Calculated properties

Compound & Symmetry & Method & Wavenumber of the lowest-lying optical phonon at the Brillouin zone centre (negative if imaginary) [cm⁻¹] \\
\hline
tetragonal IrPtCu & P4/nmm & DFT-PBEsol & 78.02 \\